## Ti3MnS6 (R-3)
MACE-MPA-0 (machine-learned potential) results
bulk modulus: 55 GPa

## Pt3Fe3Cu2 (Cmmm), on the lattice of Ni3Fe3Cu2
hybrid DFT (HSE06) results
net moment: 1.3 μB per atom

## Pd4In3Sn3 (P2/c)
DFT (r2SCAN) results
lattice constant a: 5.573 Å
lattice constant b: 9.198 Å
lattice constant c: 8.009 Å
density: 9.111 g/cm³
mean distance to the nearest neighbour: 2.744 Å
β of the conventional cell: 90.29 °

## Fe3Cu4 (R3)
hybrid DFT (HSE06) results
calculated band gap: 0.0 eV

## Ca2ZrSnO6 (Pmm2), on the lattice of Pb2ZrSnO6
DFT (PBEsol) results
remark: doubtful
hole mass (harmonic mean over directions): 1.602 m_e

## TiW5 (C2/m)
PET-OMAD-S (machine-learned potential) results
volume: 16 Å³ per atom

## VCoSi (R-3m)
DFT (r2SCAN) results
shear modulus (Hill average): 93.53 GPa
Young's modulus (Hill average): 241.7 GPa
elastic constant C11: 304.3 GPa
elastic constant C12: 142.3 GPa
elastic constant C13: 134.9 GPa

## Nb2Mo5W5 (P2/c), +0.5% biaxial strain in the (001) plane
HISS results
volume: 16 Å³ per atom

## RhNi3Cu4 (I4/mmm)
WC results
density of states within about 0.2 eV of the Fermi level: 1.468 states/eV per atom
spin polarisation near the Fermi level: -44.41 %
largest spin moment on one atom: 0.440 μB

## Ga6AlPSb6 (Imm2), -2% biaxial strain in the (001) plane
DFT (PBEsol) results
energy relative to the unstrained cell: 6.413 meV/atom
mean in-plane stress, positive in tension: -1.939 GPa

## AgInOS (P21/c), on the lattice of AgGaOS
DFT (PBEsol) results
mean electron mass: 0.43 electron masses

## Nb6PdGa (Pm-3)
DFT (PBEsol) results
density of states within about 0.2 eV of the Fermi level: 1.497 states/eV per atom

## CaMnAl6 (P4/mmm)
hybrid DFT (HSE06) results
remark: doubtful; without LO-TO splitting
top optical phonon: 392 cm⁻¹

## CdZn2SeTe2 (P3m1), +1.5% uniaxial strain along [11-20]
hybrid DFT (HSE06) results
calculated band gap: 1.0 eV

## Cd2Hg2Se3S (Pm)
DFT (PBEsol) results
bulk modulus: 54 GPa

## Mg5RhAg (P4/mmm)
HSE12s results
volume: 20 Å³ per atom